Calculated properties

Task: estimate the DD-PBE0 on HSE06 geometries result for Pd on Zr's site in monoclinic ZrO2 [P21/c] (charge -3, spin 1/2, about C1 symmetry, nucleus: Zr with 7 O at 2.06 to 2.32 Å, 2.93 Å from the atom with the most spin) (remark: hardly checked against measurements for such a metal; the isotropic part is numerically unsure by about 3 MHz; the isotropic part lacks core polarization).
Answer: ⁹¹Zr isotropic hyperfine coupling constant 2.31 MHz